Simulation summary

| compound | symmetry | system | functional | remark | electron effective mass [m₀] |
|---|---|---|---|---|---|
| C4H12F4O2Se2Sn2 | P-1 | - | vdW-DF3-opt1 | - | 1.55 |
| trigonal SrTa2O6 (strontium metatantalate) | P-31m | (10-10)-plane biaxial strain: -1.2% | DFT-PBEsol | doubtful | 1.37 |
| trigonal Sr3MgFe2O9 | P-3m1 | - | DFT-PBEsol | doubtful | 2.49 |
| kyanite (Al2SiO5) | - | uniaxial strain ∥ [010]: +1.5% | DFT-r2SCAN | - | 0.42 |
| orthorhombic SnGeO4 | Cmmm | under biaxial strain of +2.4% in the (100) plane, other dimensions fixed | mBEEF | - | 0.18 |
| monoclinic K2PbCl4 (potassium tetrachloroplumbate(II)) | C2/m | - | WC | - | 0.74 |
| cubic AlN (aluminum nitride) | Fm-3m | uniaxial ε_[110] = -3%, ε⊥ = 0 | WC | - | 0.37 |
| tetragonal SnGe4Se3Te2 | I4mm | (110)-plane biaxial strain: +2% | LAK | - | 0.19 |
| rhombohedral PbZrO3 (lead zirconate) | R-3 | uniaxial strain ∥ [0001]: +1.5% | DFT-r2SCAN | - | 0.95 |
| trigonal Cs2SO3 | P-3m1 | - | OFR2 | - | 1.12 |
| tetragonal AgCdPS4 | I-4 | - | TPSS | - | 0.28 |
| C18H16N2O4 | P-1 | at 3 GPa | rVV10 | doubtful | 2.55 |